DFT results

crystal; symmetry; functional; result
Hf3ZrSi2; Fmm2; r²SCAN; resistivity–mean free path product along the worst axis 31.6 ×10⁻¹⁶ Ω m²
PtGa3; Cmcm; r²SCAN; resistivity–mean free path product along the worst axis 19.4 ×10⁻¹⁶ Ω m²
Hf4N3; I4/mmm; r²SCAN; resistivity–mean free path product along the worst axis 14.5 ×10⁻¹⁶ Ω m²
BaRuZn2Ge; P4/mmm; r²SCAN; resistivity–mean free path product along the worst axis 31.5 ×10⁻¹⁶ Ω m²
ZrNbRu2; P4/mmm; r²SCAN; "resistivity–mean free path product along the worst axis 11.0 ×10⁻¹⁶ Ω m²; transport spin polarization Pt 6 %"
Pd8SnTe2; C2/m; r²SCAN; resistivity–mean free path product along the worst axis 28.2 ×10⁻¹⁶ Ω m²
CrNi9Zn2; P4/mmm; r²SCAN; "resistivity–mean free path product along the worst axis 25.7 ×10⁻¹⁶ Ω m²; transport spin polarization Pt 23 %"
Ta5Mo; P2/m; r²SCAN; resistivity–mean free path product along the worst axis 7.44 ×10⁻¹⁶ Ω m²
CrNi12In3; P4/mmm; r²SCAN; "resistivity–mean free path product along the worst axis 28.8 ×10⁻¹⁶ Ω m²; transport spin polarization Pt 46 %"
Sr2Au4ZnSi3; P-4m2; r²SCAN; resistivity–mean free path product along the worst axis 18.5 ×10⁻¹⁶ Ω m²
VTeF2; P2/c; r2SCAN+U+rVV10; resistivity–mean free path product along the worst axis 535 ×10⁻¹⁶ Ω m²
La2FeAl4Ge2; I4/mmm; r²SCAN; "resistivity–mean free path product along the worst axis 71.1 ×10⁻¹⁶ Ω m²; transport spin polarization Pt 23 %"